Relaxed structures from a DFT study of a Ge vacancy near the interface of HfO2/SiO2 on Si0.75Ge0.25(001) strained to Si

They can include metastable forms and reference structures, such as a clean host or a free molecule. Learned potentials proposed many of the starting structures, and made any amorphous part.

A periodic cell (Ge21H4Hf33O130Si100), relaxed in r2SCAN:
288
Lattice="10.8885 0 0 0 10.8885 0 1.0626 -0.3853 38.1647" pbc="T T T"
O 8.27 8.167 0.126
Si 4.197 4.026 0.224
Si 2.078 7.321 0.209
Si 9.47 9.27 0.206
Si 3.936 9.672 0.227
O 2.742 3.284 0.307
Si 7.144 7.03 0.368
Si 7.454 1.797 0.508
Si 9.077 3.556 0.542
Si 1.543 2.196 0.551
Si 3.763 6.118 1.274
Si 0.245 8.119 1.506
Ge 5.396 8.195 1.489
Si 8.494 0.047 1.635
Ge 2.733 0.293 1.587
Si 5.634 2.766 1.659
Ge 8.212 5.421 1.708
Ge 10.875 3.15 2.111
Si 9.875 6.641 2.909
Si 1.483 9.586 2.94
Si 4.174 1.515 3.032
Ge 6.984 9.568 2.971
Si 9.749 1.335 3.165
Si 6.895 4.09 3.151
Si 4.324 6.836 3.315
Si 0.303 5.016 4.085
Ge 2.708 2.999 4.321
Ge 8.439 8.066 4.318
Si 5.511 0.019 4.361
Si 8.283 2.66 4.442
Si 2.807 8.222 4.396
Si 0.233 -0.013 4.468
Si 5.662 5.428 4.593
Si 1.488 6.616 5.561
Si 6.926 1.293 5.742
Si 9.747 4.017 5.719
Si 9.736 9.487 5.729
Si 1.604 1.399 5.776
Si 4.218 4.051 5.809
Si 7.067 6.802 5.84
Si 4.233 9.516 5.784
Ge 11.058 8.013 7.04
Ge 8.342 -0.053 7.117
Ge 5.592 2.66 7.141
Si 8.445 5.418 7.138
Ge 2.883 5.468 7.139
Si 2.931 0.028 7.158
Si 11.075 2.679 7.155
Si 5.646 8.163 7.155
Si 9.717 1.319 8.513
Si 1.523 4.075 8.526
Ge 7.008 4.067 8.504
Si 4.296 6.788 8.527
Ge 1.538 9.474 8.459
Si 4.266 1.333 8.589
Si 9.724 6.756 8.572
Si 6.991 9.501 8.554
Si 11.021 -0.077 9.863
Si 5.674 -0.006 9.929
Ge 8.348 2.652 9.939
Si 2.923 2.762 9.89
Si 5.627 5.42 9.906
Si 11.087 5.411 9.938
Ge 2.944 8.144 9.931
Si 8.351 8.139 9.92
Si 1.532 1.334 11.097
Si 4.301 4.076 11.337
Si 9.69 4.072 11.271
Si 1.553 6.771 11.313
Si 6.972 6.78 11.263
Si 4.352 9.525 11.275
Si 9.683 9.498 11.334
Si 6.987 1.306 11.389
Ge 2.94 0.071 12.498
Ge 11.043 2.605 12.522
Ge 8.319 5.433 12.682
Si 2.97 5.497 12.688
Ge 5.667 8.144 12.727
Si 11.085 8.141 12.67
Si 8.327 -0.066 12.783
Si 5.647 2.696 12.752
Ge 1.553 4.025 13.859
Si 1.629 9.56 13.87
Si 4.272 1.296 14.065
Si 9.753 1.279 14.057
Si 9.732 6.809 14.067
Si 6.968 4.065 14.156
Si 4.223 6.873 14.179
Ge 7.022 9.479 14.33
Si 2.629 2.47 15.224
Si 10.91 5.167 15.213
Si 0.533 0.144 15.296
Si 8.698 2.931 15.314
Si 3.245 8.738 15.347
Si 5.828 5.725 15.445
Si 5.045 10.38 15.383
Si 8.245 7.796 15.62
O 1.556 1.344 15.738
O 9.808 4.061 15.789
O 7.057 6.712 15.885
H 0.793 5.773 16.32
O 3.053 3.277 16.57
O 8.169 2.164 16.661
O 11.177 10.22 16.708
H 5.289 -0.078 16.79
O 2.469 8.632 16.826
O 5.105 5.386 16.87
O 8.89 8.044 17.118
Si 1.267 9.34 17.681
O 6.481 3.539 18.046
Si 2.59 3.352 18.117
Si 7.859 2.696 18.157
O 1.067 3.952 18.238
O 10.026 5.883 18.161
Si 5.311 4.632 18.276
Si 9.78 7.473 18.359
O 11.214 8.222 18.377
O 2.674 1.872 18.739
O 9.229 3.44 18.653
O 3.826 4.186 18.79
Si 10.501 4.465 18.809
O 1.943 10.24 18.847
O 7.445 1.484 19.121
O 5.938 5.558 19.452
Si 2.053 0.736 19.686
O 9.005 7.722 19.794
O 11.443 1.263 20.055
O 6.657 10.065 20.15
Si 7.522 0.542 20.417
O 10.722 4.715 20.382
O 9.116 0.249 20.615
O 2.914 0.561 21.04
Si 6.38 5.18 20.966
Si 10.381 1.025 21.224
O 7.826 4.527 21.243
Si 9.196 7.982 21.387
Hf 5.994 8.794 21.479
O 5.281 4.149 21.606
O 6.375 6.652 21.671
O 7.062 1.216 21.804
O 3.25 5.753 21.836
O 10.364 8.947 21.751
Hf 9.713 4.457 21.991
O 10.024 2.41 22.068
O 4.142 8.228 22.052
O 9.321 6.573 22.245
O 7.854 8.561 22.215
O 2.846 3.139 22.334
O 1.545 7.69 22.323
Si 3.886 4.359 22.363
O 11.036 0.275 22.508
Si 3.01 7.18 22.541
O 5.388 10.275 22.74
Hf 3.138 1.03 22.948
O 11.285 4.809 23.312
Hf 0.687 9.23 23.292
Hf 7.577 6.63 23.495
O 2.579 9.952 23.459
Hf 6.571 0.853 23.693
O 4.894 1.957 23.744
O 1.584 1.811 23.902
O 3.837 4.593 24.022
O 6.464 5.005 23.994
Hf 10.429 1.537 24.127
O 8.854 4.86 24.119
O 8.402 1.98 24.174
O 3.343 7.204 24.216
O 5.877 7.612 24.204
Hf 1.839 3.826 24.34
Hf 4.435 9.193 24.292
O 11.452 7.828 24.829
Hf 10.423 6.03 24.899
O 10.631 10.602 24.908
O 8.72 7.447 24.954
O 6.218 10.15 25.051
O 3.713 0.338 25.224
Hf 7.498 3.606 25.185
Hf 5.036 5.923 25.156
O 10.993 3.071 25.429
O 1.373 5.48 25.631
O 6.572 1.674 25.709
Hf 4.532 2.203 25.88
O 2.708 3.012 26.07
O 5.58 4.012 26.11
Hf 2.15 7.319 26.174
O 3.71 8.774 26.194
O 6.69 6.279 26.503
O 3.751 6.025 26.675
O 8.599 9.767 26.69
O 9.785 5.997 26.776
Hf 6.823 -0.234 26.912
O 1.45 0.779 27.026
Hf 8.296 7.584 26.951
O 1.279 9.125 27.033
Hf 10.518 10.42 26.962
O 7.988 3.76 27.078
Hf 3.018 10.479 27.069
O 9.917 1.451 27.207
Hf 0.935 2.719 27.327
O 4.674 0.909 27.523
O 6.47 8.842 27.721
Hf 6.505 4.922 28.074
O 1.937 6.908 28.233
O 9.977 7.951 28.181
O 7.253 1.133 28.363
O 10.383 3.914 28.373
Hf 8.866 2.497 28.545
O 2.232 3.804 28.488
O 4.895 3.689 28.653
Hf 3.381 5.481 28.66
O 8.028 6.173 28.721
Hf 9.96 5.862 28.919
O 5.218 6.414 29.017
O 2.777 9.729 29.029
Hf 0.844 8.521 29.14
O 10.623 10.337 29.051
Hf 5.581 1.87 29.381
O 0.933 1.874 29.535
O 7.297 3.471 29.575
Hf 5.737 8.367 29.55
O 5.376 10.517 29.851
O 3.705 1.519 30.09
O 11.067 6.959 30.283
O 9.279 1.885 30.441
Hf 2.354 3 30.374
O 2.886 5.143 30.545
O 7.367 8.238 30.508
Hf 3.556 10.385 30.712
Hf 10.906 0.5 30.76
O 9.547 4.675 30.911
O 0.975 9.381 31.049
O 4.378 8.502 31.058
O 5.86 2.483 31.411
Hf 7.937 3.245 31.56
O 1.064 3.712 31.836
O 1.922 0.88 31.851
Si 10.581 4.524 32.135
Si 7.709 8.426 32.076
O 3.524 3.414 32.221
O 7.061 4.937 32.197
O 9.175 7.876 32.339
Hf 11.173 7.889 32.299
O 9.883 0.076 32.435
O 2.395 7.233 32.425
O 7.451 9.969 32.465
Hf 2.526 5.21 32.627
Si 4.836 2.614 32.678
O 7.83 1.715 32.808
O 11.234 5.839 32.798
O 6.5 7.603 32.888
O 3.211 9.867 32.91
Si 8.414 0.245 33.084
O 4.246 1.155 33.098
O 4.721 5.962 33.085
Hf 4.064 7.98 33.11
Si 2.74 0.501 33.235
O 9.762 3.605 33.233
Si 6.372 5.949 33.216
O 5.461 3.347 33.997
O 11.211 8.732 34.095
O 1.984 0.807 34.609
O 2.465 5.203 34.596
O 7.198 5.846 34.619
O 8.29 0.044 34.706
Si 9.994 3.443 34.895
O 3.424 7.637 34.957
O 11.536 2.935 35.22
O 8.827 2.48 35.428
O 9.628 4.914 35.441
O 9.273 7.47 35.379
O 3.54 2.582 35.549
Si 5.166 2.799 35.518
Si 10.77 8.137 35.52
O 6.216 1.545 35.615
Si 8.487 6.07 35.592
Si 2.464 6.473 35.59
Si 7.827 1.223 35.709
Si 1.988 2.052 35.68
O 11.837 6.975 35.884
O 5.565 3.765 36.766
O 10.817 9.201 36.776
O 2.947 5.978 37.067
O 7.834 6.021 37.076
O 8.09 0.759 37.222
O 1.861 1.592 37.234
H 5.779 9.841 37.254
H 10.687 3.556 37.39
O 3.802 8.327 37.801

A periodic cell (Ge21H4Hf33O130Si100, charge +1, net moment 1 μB), relaxed in r2SCAN:
288
Lattice="10.8885 0 0 0 10.8885 0 1.0626 -0.3853 38.1647" pbc="T T T"
O 8.273 8.188 0.14
Si 4.248 4.053 0.205
Si 2.078 7.312 0.185
Si 9.486 9.275 0.19
Si 3.916 9.678 0.179
O 2.793 3.32 0.345
Si 7.142 7.051 0.34
Si 7.53 1.825 0.508
Si 1.596 2.232 0.562
Si 9.157 3.616 0.593
Si 3.799 6.148 1.241
Si 0.251 8.12 1.494
Ge 5.392 8.222 1.453
Si 8.531 0.059 1.635
Ge 2.731 0.289 1.562
Si 5.685 2.784 1.635
Ge 8.186 5.45 1.707
Ge 0.066 3.163 2.186
Si 9.814 6.704 2.897
Si 1.479 9.59 2.925
Si 4.255 1.447 2.964
Ge 6.99 9.568 2.956
Si 9.763 1.347 3.194
Si 6.899 4.099 3.155
Si 4.316 6.838 3.298
Si 0.165 5.096 4.106
Ge 8.405 8.081 4.327
Si 5.53 -0.009 4.359
Ge 2.848 2.794 4.371
Si 2.805 8.226 4.371
Si 0.22 -0.042 4.471
Si 8.27 2.662 4.45
Si 5.656 5.44 4.578
Si 1.486 6.618 5.537
Si 6.915 1.287 5.743
Si 9.699 4.02 5.747
Si 9.712 9.482 5.739
Si 1.568 1.35 5.8
Si 4.215 4.078 5.805
Si 7.047 6.804 5.848
Si 4.222 9.51 5.781
Ge 11.031 7.99 7.033
Ge 8.325 -0.056 7.127
Ge 5.569 2.646 7.141
Ge 2.849 5.457 7.134
Si 2.922 0.004 7.174
Si 11.058 2.682 7.155
Si 8.405 5.417 7.16
Si 5.625 8.16 7.16
Si 9.7 1.317 8.514
Si 1.503 4.065 8.532
Ge 6.975 4.06 8.514
Si 4.272 6.78 8.522
Ge 1.517 9.45 8.458
Si 4.245 1.325 8.595
Si 9.702 6.746 8.58
Si 6.972 9.495 8.559
Si 11.001 -0.09 9.859
Si 5.657 -0.014 9.933
Ge 8.326 2.645 9.942
Si 2.904 2.755 9.895
Si 5.596 5.413 9.911
Si 11.066 5.402 9.944
Ge 2.924 8.129 9.936
Si 8.331 8.132 9.924
Si 1.513 1.321 11.094
Si 4.277 4.068 11.345
Si 9.667 4.066 11.275
Si 1.532 6.76 11.318
Si 6.95 6.772 11.264
Si 4.332 9.516 11.275
Si 9.663 9.49 11.336
Si 6.968 1.299 11.394
Ge 2.921 0.061 12.499
Ge 11.02 2.59 12.52
Ge 8.296 5.424 12.688
Si 2.949 5.489 12.694
Ge 5.647 8.136 12.73
Si 11.065 8.134 12.671
Si 8.307 -0.075 12.785
Si 5.628 2.689 12.756
Ge 1.53 4.013 13.855
Si 1.61 9.551 13.87
Si 4.253 1.287 14.065
Si 9.734 1.268 14.058
Si 9.713 6.801 14.065
Si 6.947 4.055 14.163
Si 4.203 6.865 14.182
Ge 7.005 9.469 14.332
Si 2.611 2.464 15.226
Si 10.891 5.158 15.211
Si 0.514 0.133 15.299
Si 8.679 2.918 15.319
Si 3.226 8.73 15.35
Si 5.027 10.373 15.384
Si 5.807 5.718 15.452
Si 8.232 7.788 15.625
O 1.538 1.336 15.727
O 9.788 4.053 15.776
O 7.042 6.704 15.87
H 0.784 5.765 16.309
O 3.036 3.276 16.562
O 8.16 2.147 16.661
O 11.162 10.209 16.705
H 5.276 -0.081 16.788
O 2.451 8.624 16.821
O 5.083 5.391 16.872
O 8.879 8.035 17.115
Si 1.253 9.334 17.687
O 6.475 3.545 18.012
Si 2.578 3.347 18.116
O 10.018 5.876 18.146
Si 7.847 2.694 18.157
O 1.057 3.949 18.227
Si 5.303 4.628 18.276
Si 9.768 7.463 18.362
O 11.2 8.214 18.374
O 9.22 3.436 18.64
O 2.665 1.863 18.723
O 3.819 4.176 18.784
Si 10.492 4.461 18.808
O 1.934 10.238 18.841
O 7.418 1.495 19.126
O 5.935 5.549 19.448
Si 2.049 0.733 19.686
O 8.993 7.712 19.791
O 11.441 1.264 20.052
O 6.653 10.064 20.144
Si 7.516 0.541 20.415
O 10.715 4.715 20.376
O 9.113 0.255 20.592
O 2.914 0.559 21.033
Si 6.381 5.178 20.966
Si 10.374 1.025 21.218
O 7.827 4.524 21.235
Si 9.194 7.98 21.385
Hf 5.992 8.795 21.48
O 5.282 4.147 21.604
O 6.377 6.653 21.666
O 10.368 8.943 21.732
O 7.067 1.211 21.806
O 3.252 5.751 21.833
Hf 9.71 4.456 21.993
O 4.142 8.227 22.049
O 10.02 2.41 22.061
O 9.32 6.573 22.243
O 7.855 8.563 22.213
O 2.848 3.137 22.331
O 1.545 7.688 22.317
Si 3.888 4.358 22.362
O 11.021 0.271 22.502
Si 3.01 7.178 22.537
O 5.383 10.278 22.738
Hf 3.141 1.029 22.945
O 11.285 4.808 23.307
Hf 0.685 9.227 23.282
Hf 7.576 6.632 23.494
O 2.575 9.953 23.454
Hf 6.571 0.852 23.694
O 4.895 1.958 23.742
O 1.583 1.808 23.893
O 3.838 4.592 24.021
O 6.465 5.005 23.994
Hf 10.428 1.536 24.122
O 8.854 4.859 24.114
O 8.402 1.981 24.174
O 3.342 7.203 24.212
O 5.876 7.612 24.201
Hf 1.839 3.825 24.334
Hf 4.433 9.192 24.289
O 11.452 7.827 24.822
Hf 10.424 6.029 24.894
O 10.634 10.603 24.906
O 8.72 7.446 24.953
O 6.218 10.148 25.049
O 3.714 0.337 25.22
Hf 7.498 3.605 25.184
Hf 5.037 5.923 25.155
O 10.995 3.07 25.425
O 1.373 5.479 25.626
O 6.572 1.674 25.709
Hf 4.533 2.206 25.876
O 2.706 3.012 26.065
O 5.581 4.012 26.113
Hf 2.149 7.319 26.167
O 3.709 8.773 26.19
O 6.691 6.278 26.504
O 3.751 6.027 26.673
O 8.602 9.766 26.687
O 9.785 5.995 26.774
Hf 6.827 -0.236 26.908
Hf 8.298 7.584 26.948
O 1.452 0.781 27.03
O 1.28 9.126 27.029
Hf 10.52 10.42 26.957
O 7.988 3.76 27.079
Hf 3.021 10.48 27.063
O 9.92 1.452 27.206
Hf 0.936 2.722 27.319
O 4.672 0.914 27.523
O 6.473 8.843 27.723
Hf 6.506 4.923 28.076
O 1.931 6.904 28.228
O 9.981 7.95 28.177
O 7.253 1.13 28.363
O 10.385 3.913 28.375
Hf 8.867 2.497 28.539
O 2.234 3.806 28.486
O 4.895 3.69 28.662
Hf 3.383 5.486 28.653
O 8.033 6.17 28.724
Hf 9.966 5.865 28.911
O 5.22 6.419 29.018
O 2.785 9.721 29.021
Hf 0.851 8.524 29.13
O 10.628 10.336 29.053
Hf 5.581 1.864 29.378
O 0.942 1.875 29.546
O 7.299 3.467 29.575
Hf 5.743 8.373 29.551
O 5.368 10.513 29.852
O 3.707 1.514 30.102
O 11.068 6.968 30.286
O 9.281 1.881 30.441
Hf 2.365 3.005 30.369
O 2.888 5.153 30.543
O 7.376 8.26 30.511
Hf 3.544 10.379 30.712
Hf 10.912 0.503 30.756
O 9.556 4.669 30.921
O 1.006 9.387 31.043
O 4.383 8.504 31.067
O 5.876 2.463 31.416
Hf 7.945 3.241 31.55
O 1.082 3.717 31.84
O 1.928 0.88 31.873
Si 10.598 4.527 32.137
Si 7.721 8.44 32.078
O 3.546 3.423 32.215
O 7.067 4.934 32.189
O 9.187 7.889 32.345
Hf 11.185 7.893 32.282
O 9.898 0.074 32.439
O 2.407 7.239 32.433
O 7.46 9.978 32.49
Hf 2.542 5.215 32.614
Si 4.849 2.612 32.675
O 7.856 1.729 32.831
O 11.247 5.847 32.795
O 6.512 7.607 32.886
O 3.225 9.871 32.933
Si 8.434 0.253 33.091
O 4.252 1.169 33.131
O 4.735 5.964 33.089
Hf 4.078 7.987 33.107
Si 6.385 5.953 33.202
Si 2.75 0.505 33.251
O 9.796 3.614 33.253
O 5.48 3.345 33.997
O 11.238 8.737 34.09
O 2.005 0.819 34.639
O 2.467 5.192 34.593
O 7.226 5.846 34.603
O 8.326 0.06 34.721
Si 10.025 3.463 34.902
O 3.444 7.627 34.967
O 11.559 2.95 35.262
O 9.292 7.483 35.384
O 8.859 2.508 35.456
Si 5.195 2.803 35.513
O 9.658 4.929 35.465
Si 10.794 8.143 35.506
O 6.252 1.558 35.646
O 3.572 2.585 35.59
Si 8.508 6.08 35.572
Si 2.475 6.465 35.576
Si 7.866 1.244 35.712
Si 2.014 2.069 35.697
O 11.856 6.984 35.9
O 5.597 3.788 36.756
O 10.833 9.21 36.772
O 2.951 5.957 37.063
O 7.839 6.039 37.058
O 8.151 0.791 37.235
H 5.752 9.851 37.206
O 1.885 1.635 37.273
H 10.814 3.623 37.464
O 3.777 8.33 37.784

A periodic cell (Ge21H4Hf33O130Si100, charge +3, net moment 1 μB), relaxed in r2SCAN:
288
Lattice="10.8885 0 0 0 10.8885 0 1.0626 -0.3853 38.1647" pbc="T T T"
O 2.991 2.826 0.174
Si 4.185 3.939 0.192
Si 2.037 7.079 0.238
O 8.311 8.202 0.175
Si 9.518 9.291 0.164
Si 4.006 9.49 0.201
Si 7.179 7.059 0.342
Si 7.65 1.854 0.471
Si 1.633 2.019 0.48
Si 9.322 3.647 0.607
Ge 2.754 0.114 1.535
Si 0.264 8.117 1.47
Si 8.637 0.11 1.631
Si 5.78 2.808 1.583
Si 3.238 5.604 1.564
Ge 5.571 8.292 1.57
Ge 8.255 5.435 1.691
Ge 0.288 3.164 2.236
Si 4.328 1.38 2.819
Si 9.809 6.761 2.881
Si 1.502 9.514 2.946
Ge 7.067 9.666 2.895
Si 6.946 4.104 3.138
Si 4.389 6.87 3.083
Si 9.856 1.386 3.183
Si 0.165 5.148 4.097
Si 5.584 0.02 4.34
Ge 2.936 2.665 4.303
Ge 8.407 8.138 4.305
Si 2.879 8.157 4.331
Si 8.32 2.673 4.435
Si 5.656 5.486 4.486
Si 0.24 10.813 4.462
Si 1.522 6.626 5.511
Si 6.942 1.319 5.722
Si 9.719 4.042 5.732
Si 4.223 4.115 5.702
Si 4.253 9.505 5.721
Si 9.723 9.481 5.737
Si 1.565 1.33 5.771
Si 7.047 6.819 5.792
Ge 11.056 7.99 7.017
Si 2.957 -0.002 7.133
Ge 8.331 -0.046 7.119
Ge 5.566 2.679 7.095
Si 11.078 2.696 7.133
Ge 2.856 5.437 7.106
Si 8.407 5.439 7.127
Si 5.641 8.169 7.13
Ge 1.533 9.459 8.421
Si 9.713 1.326 8.482
Si 1.522 4.059 8.517
Ge 6.972 4.087 8.478
Si 4.286 6.779 8.473
Si 6.981 9.495 8.54
Si 4.261 1.335 8.554
Si 9.713 6.752 8.551
Si 11.012 -0.085 9.852
Si 5.664 -0.004 9.913
Si 2.92 2.749 9.886
Ge 8.327 2.656 9.929
Si 5.598 5.424 9.912
Si 11.078 5.407 9.924
Ge 2.93 8.127 9.918
Si 8.345 8.134 9.909
Si 1.524 1.319 11.076
Si 9.675 4.076 11.246
Si 6.96 6.78 11.246
Si 4.341 9.509 11.24
Si 4.284 4.069 11.332
Si 1.54 6.765 11.295
Si 9.671 9.491 11.318
Si 6.973 1.303 11.376
Ge 2.917 0.051 12.524
Ge 11.032 2.59 12.543
Ge 8.297 5.421 12.713
Si 2.953 5.493 12.688
Ge 5.656 8.141 12.748
Si 11.066 8.13 12.667
Si 8.311 -0.077 12.775
Si 5.635 2.695 12.756
Ge 1.528 4.037 13.849
Si 1.608 9.533 13.867
Si 9.733 1.26 14.045
Si 4.257 1.292 14.058
Si 9.721 6.798 14.061
Si 6.949 4.05 14.166
Si 4.196 6.875 14.173
Ge 7.007 9.481 14.328
Si 0.511 0.121 15.325
Si 2.601 2.478 15.252
Si 10.899 5.164 15.255
Si 8.68 2.902 15.358
Si 3.221 8.736 15.381
Si 5.038 10.396 15.408
Si 5.801 5.718 15.484
O 1.524 1.341 15.691
Si 8.245 7.787 15.655
O 9.796 4.042 15.754
O 7.043 6.71 15.832
H 0.796 5.769 16.344
O 3.014 3.287 16.571
O 8.157 2.126 16.673
O 11.171 10.191 16.707
H 5.309 -0.059 16.805
O 2.447 8.62 16.829
O 5.068 5.41 16.884
O 8.886 8.031 17.122
Si 1.252 9.326 17.727
O 6.465 3.551 17.948
Si 2.56 3.346 18.148
O 10.009 5.866 18.125
Si 7.825 2.691 18.182
O 1.041 3.952 18.221
Si 5.301 4.625 18.297
Si 9.764 7.446 18.396
O 11.199 8.195 18.372
O 9.207 3.437 18.618
O 2.647 1.852 18.712
O 3.813 4.173 18.781
Si 10.476 4.46 18.834
O 1.939 10.242 18.845
O 7.366 1.507 19.139
O 5.95 5.535 19.448
Si 2.045 0.737 19.718
O 8.978 7.703 19.794
O 11.433 1.257 20.056
O 6.634 10.061 20.145
Si 7.495 0.534 20.43
O 10.7 4.726 20.384
O 9.101 0.272 20.55
O 2.921 0.56 21.042
Si 6.383 5.181 20.986
Si 10.352 1.026 21.222
O 7.825 4.513 21.22
Si 9.184 7.986 21.399
Hf 5.975 8.807 21.511
O 5.272 4.154 21.599
O 6.384 6.662 21.66
O 10.374 8.943 21.697
O 7.065 1.198 21.822
O 3.24 5.747 21.828
Hf 9.695 4.456 22.025
O 4.123 8.222 22.008
O 10.005 2.417 22.05
O 9.305 6.576 22.242
O 7.855 8.58 22.221
O 2.85 3.13 22.33
O 1.532 7.685 22.312
Si 3.879 4.36 22.368
O 10.981 0.265 22.506
Si 2.999 7.18 22.529
O 5.353 10.292 22.753
Hf 3.144 1.03 22.973
O 11.279 4.81 23.309
Hf 0.673 9.222 23.281
Hf 7.569 6.65 23.511
O 2.558 9.95 23.451
Hf 6.562 0.852 23.721
O 4.892 1.968 23.762
O 1.567 1.806 23.886
O 3.826 4.6 24.021
O 6.458 5.019 23.988
Hf 10.415 1.531 24.136
O 8.847 4.861 24.107
O 8.39 1.987 24.175
O 3.336 7.214 24.204
O 5.863 7.63 24.184
Hf 1.83 3.824 24.342
Hf 4.412 9.202 24.309
O 11.443 7.824 24.819
Hf 10.416 6.027 24.907
O 10.625 10.6 24.911
O 8.717 7.451 24.961
O 6.201 10.15 25.064
O 3.695 0.34 25.216
Hf 7.484 3.61 25.189
Hf 5.025 5.931 25.151
O 10.984 3.072 25.426
O 1.366 5.478 25.63
O 6.567 1.675 25.724
Hf 4.526 2.21 25.898
O 2.695 3.009 26.066
O 5.568 4.018 26.103
Hf 2.136 7.319 26.171
O 3.697 8.774 26.2
O 6.68 6.279 26.496
O 3.741 6.03 26.671
O 8.586 9.767 26.692
O 9.773 5.99 26.78
Hf 6.808 -0.243 26.929
O 1.436 0.781 27.036
Hf 8.282 7.589 26.959
O 1.264 9.124 27.032
Hf 10.503 10.42 26.963
O 7.974 3.76 27.082
Hf 3.002 10.48 27.073
O 9.904 1.454 27.205
Hf 0.918 2.72 27.324
O 4.661 0.901 27.528
O 6.472 8.827 27.736
Hf 6.489 4.923 28.073
O 1.914 6.897 28.228
O 9.965 7.947 28.182
O 7.239 1.125 28.375
O 10.369 3.909 28.383
Hf 8.85 2.494 28.544
O 2.222 3.795 28.49
O 4.882 3.671 28.642
Hf 3.364 5.479 28.648
O 8.014 6.171 28.725
Hf 9.947 5.861 28.913
O 5.202 6.406 29.021
O 2.769 9.711 29.024
Hf 0.834 8.521 29.131
O 10.61 10.334 29.056
Hf 5.566 1.861 29.382
O 0.921 1.869 29.551
O 7.277 3.467 29.579
Hf 5.733 8.357 29.564
O 5.353 10.493 29.849
O 3.696 1.503 30.108
O 11.051 6.965 30.291
O 9.258 1.879 30.449
Hf 2.349 2.991 30.37
O 2.878 5.144 30.542
O 7.362 8.251 30.533
Hf 3.534 10.363 30.711
Hf 10.89 0.5 30.759
O 9.531 4.665 30.929
O 0.986 9.383 31.046
O 4.376 8.491 31.088
O 5.857 2.46 31.426
Hf 7.921 3.242 31.549
O 1.063 3.714 31.839
O 1.915 0.873 31.869
Si 10.581 4.526 32.137
Si 7.703 8.442 32.098
O 3.525 3.415 32.225
O 7.053 4.931 32.213
Hf 11.164 7.887 32.272
O 2.391 7.237 32.447
O 9.17 7.893 32.373
O 9.881 0.082 32.455
O 7.443 9.982 32.508
Hf 2.523 5.211 32.601
Si 4.828 2.605 32.684
O 11.229 5.847 32.795
O 7.838 1.742 32.85
O 6.498 7.609 32.912
O 3.21 9.862 32.945
Si 8.415 0.263 33.097
O 4.72 5.96 33.111
Hf 4.058 7.979 33.125
Si 2.732 0.495 33.243
O 4.232 1.165 33.152
Si 6.37 5.955 33.218
O 9.787 3.623 33.27
O 5.452 3.333 34.017
O 11.241 8.732 34.089
O 1.969 0.805 34.625
O 2.42 5.175 34.584
O 7.216 5.847 34.624
O 8.297 0.081 34.736
Si 10.008 3.478 34.907
O 3.431 7.599 35.008
O 11.527 2.94 35.3
O 9.283 7.498 35.411
O 8.832 2.544 35.482
Si 5.154 2.818 35.531
O 9.657 4.941 35.5
Si 10.793 8.143 35.495
O 3.527 2.58 35.609
Si 8.501 6.09 35.576
Si 2.445 6.435 35.576
Si 7.851 1.271 35.717
O 6.237 1.595 35.729
Si 1.978 2.044 35.681
O 11.841 6.989 35.934
O 5.526 3.842 36.77
O 10.842 9.231 36.761
O 2.868 5.838 37.06
O 7.837 6.058 37.079
O 8.207 0.809 37.239
H 5.735 9.697 37.182
O 1.826 1.538 37.256
H 11.016 3.7 37.511
O 3.978 7.985 37.926
